First-principles data

Calculations on a substitutional Cd impurity at the In site (Cd_In) in bixbyite In2O3 (Ia-3) (at the In site with 6 O neighbors (average distance 2.19 Å), spin moment 2 μB in the +1 charge state and 1 μB in the 0 charge state) with DFT-HSE06 (remark: the same atoms are lower as another defect; from an extrapolated curve; such barriers missed their lab check, and real ones can be far lower) yield an electron capture barrier Eb (classical, CCD, initial charge state q = +1) of 0.72 eV.

Calculations on a substitutional Zn impurity at the Si site (Zn_Si) in 4H-SiC (hexagonal Si site, net spin 2 μB at charge 0 and 1 μB at charge -1, metastable configuration at charges 0 and -1) with DD-r²SCAN (remark: the spin is unsure; the carrier changes its orbital on the way; from an extrapolated curve; such barriers missed their lab check, and real ones can be far lower) yield a classical barrier to hole trapping by the defect in charge state -1, from configuration-coordinate curves of 0.31 eV.

Calculations on B on Si's site next to P on Si's site in α-quartz SiO2 (P3221) (net spin 0 μB at charge 0 and 1 μB at charge -1, in a metastable form at charge 0) with HISS (remark: one charge is never the lowest (negative U); from an extrapolated curve; such barriers missed their lab check, and real ones can be far lower) yield an electron capture barrier Eb (classical, CCD, initial charge state q = 0) of 0.88 eV, a nonradiative electron capture barrier in the Marcus approximation, charge state 0 before capture of 0.79 eV and a ΔEb for h⁺ capture (Marcus), initial charge state -1 of 1.06 eV.

Calculations on an O–H defect pair (O_i–H_i) in m-HfO2 (M_tot = 1 μ_B at q = +2, M_tot = 0 μ_B at q = +1, metastable state at q = +1) with DFT-r2SCAN (remark: the pair isn't bound at some charges; one vibration describes it poorly; one charge is only metastable; the host also self-traps holes; from an extrapolated curve; such barriers missed their lab check, and real ones can be far lower) yield a classical barrier to hole trapping by the defect in charge state +1, from configuration-coordinate curves of 0.30 eV and a ΔEb for h⁺ capture (Marcus), initial charge state +1 of 0.22 eV.

Calculations on a H–Sc defect pair (H_i–Sc_Al) in wurtzite AlN (P6_3mc) (M_tot = 0 μ_B at q = +1, M_tot = 1 μ_B at q = 0, metastable state at q = +1) with DFT-r2SCAN (remark: one charge is never the lowest (negative U); one vibration describes it poorly; such barriers missed their lab check, and real ones can be far lower) yield a classical barrier to hole trapping by the defect in charge state 0, from configuration-coordinate curves of 0.00 eV.

Calculations on a substitutional C impurity at the La site (C_La) in hexagonal La2O3 (M_tot = 0 μ_B at q = -1, M_tot = 1 μ_B at q = -2, metastable state at q = -1) with HISS (remark: it has rearranged away from the named sites; one charge is never the lowest (negative U); the same atoms are lower as another defect; the host also self-traps holes; such barriers missed their lab check, and real ones can be far lower) yield a classical barrier to hole trapping by the defect in charge state -2, from configuration-coordinate curves of 2.21 eV.

Calculations on a N–As defect pair (N_i–As_N) in wurtzite GaN (spin-polarized, total moment 0 μB at charge state +3 and 1 μB at charge state +2) with HISS (remark: it has rearranged away from the named sites; one charge is never the lowest (negative U); one vibration describes it poorly; such barriers missed their lab check, and real ones can be far lower) yield a classical barrier to hole trapping by the defect in charge state +2, from configuration-coordinate curves of 0.00 eV.

With DFT-HSE06, we obtain for B on Ge's site next to N on Ge's site in diamond-cubic Ge (Fd-3m) (net spin 0 μB at charge 0 and 1 μB at charge -1) (remark: the pair isn't bound at some charges; from an extrapolated curve; such barriers missed their lab check, and real ones can be far lower) an electron capture barrier Eb (classical, CCD, initial charge state q = 0) of 0.17 eV and a classical barrier to hole trapping by the defect in charge state -1, from configuration-coordinate curves of 0.63 eV.